Calculations on Ca2CrRuO6 in C2/m, monoclinic with r²SCAN+U yield a Nv at 300 K of 2.9e+20 cm⁻³, an energy separation to the next valence band of the same spin of 0.03 eV and an E_VBM − E_VBM(opposite spin) of 0.12 eV.
With r²SCAN+rVV10, we obtain for Cs2Ce2US6 in C2/m, monoclinic a Nv at 300 K of 1.1e+21 cm⁻³, an energy separation to the next valence band of the same spin of 0.00 eV and an E_VBM − E_VBM(opposite spin) of 2.06 eV.
Calculations on Ba2AmSnO6 in Fm-3m with r2SCAN yield a Nv at 300 K of 6.2e+19 cm⁻³, an energy separation to the next valence band of the same spin of 0.36 eV and an E_VBM − E_VBM(opposite spin) of 1.41 eV.
With r²SCAN+rVV10, we obtain for K4LaNp3S8 in R-3m, rhombohedral a Nv at 300 K of 7.9e+19 cm⁻³, an energy separation to the next valence band of the same spin of 0.00 eV and an E_VBM − E_VBM(opposite spin) of 2.17 eV.
Calculations on Sr(VO)2(PO4)2·4H2O in Cc, monoclinic with r²SCAN+U yield a Nv at 300 K of 2.4e+20 cm⁻³, an energy separation to the next valence band of the same spin of 0.00 eV and an E_VBM − E_VBM(opposite spin) of 1.43 eV.
Calculations on SrCoPuO5 in C2/c with r²SCAN+U yield a Nv at 300 K of 9e+20 cm⁻³, an energy separation to the next valence band of the same spin of 0.00 eV and an E_VBM − E_VBM(opposite spin) of 0.23 eV.
With r²SCAN+U+rVV10, we obtain for Tutton salt (NH4)2Ni(SO4)2·6H2O a Nv at 300 K of 4.2e+20 cm⁻³, an energy separation to the next valence band of the same spin of 0.00 eV and an E_VBM − E_VBM(opposite spin) of 0.34 eV.
With r²SCAN+U, we obtain for CdMnO3 in R-3, rhombohedral a Nv at 300 K of 4e+20 cm⁻³, an energy separation to the next valence band of the same spin of 0.20 eV and an E_VBM − E_VBM(opposite spin) of 0.55 eV.
Calculations on Na2Cr2TaSe6 in C2/m with r2SCAN yield a Nv at 300 K of 1.3e+20 cm⁻³, an energy separation to the next valence band of the same spin of 0.80 eV and an E_VBM − E_VBM(opposite spin) of 0.88 eV.
Calculations on Rb3V2Br9 in P63/mmc, hexagonal with r²SCAN+U+rVV10 yield a Nv at 300 K of 1.9e+20 cm⁻³, an energy separation to the next valence band of the same spin of 0.00 eV and an E_VBM − E_VBM(opposite spin) of 0.43 eV.
With r2SCAN, we obtain for ErPaMoO6 in P42nm a Nv at 300 K of 6.5e+20 cm⁻³, an energy separation to the next valence band of the same spin of 0.00 eV and an E_VBM − E_VBM(opposite spin) of 2.26 eV.
Calculations on Cs2CoI5 in I4mm, tetragonal with r²SCAN+U+rVV10 yield a Nv at 300 K of 7.1e+19 cm⁻³, an energy separation to the next valence band of the same spin of 0.00 eV and an E_VBM − E_VBM(opposite spin) of 0.11 eV.
With r2SCAN, we obtain for K2BaOsO4 in I-4m2, tetragonal a Nv at 300 K of 1.3e+21 cm⁻³, an energy separation to the next valence band of the same spin of 0.00 eV and an E_VBM − E_VBM(opposite spin) of 1.36 eV.
Calculations on Tl3UI2F6 in C2/m, monoclinic with r²SCAN+U yield a Nv at 300 K of 2.1e+19 cm⁻³, an energy separation to the next valence band of the same spin of 0.55 eV and an E_VBM − E_VBM(opposite spin) of 0.01 eV.
Calculations on garnet-type Mn3Cr2Ge3O12 with r²SCAN+U yield a Nv at 300 K of 1.2e+20 cm⁻³, an energy separation to the next valence band of the same spin of 0.00 eV and an E_VBM − E_VBM(opposite spin) of 1.67 eV.
Calculations on Bi2V3(PO4)6 in P1, triclinic with r²SCAN+U yield a Nv at 300 K of 1.2e+21 cm⁻³, an energy separation to the next valence band of the same spin of 0.01 eV and an E_VBM − E_VBM(opposite spin) of 1.11 eV.